First-principles data

We ran r²SCAN on Cl solute atom in the Σ9 (221)/[1-10] symmetric tilt GB of face-centred cubic Cu (substitutional at a Cu site 2.2 Å from the GB plane, one solute per 0.77 nm²) (remark: this method missed its lab check) and found that its segregation energy from a substitutional site in bulk Cu (negative if bound) is -0.61 eV.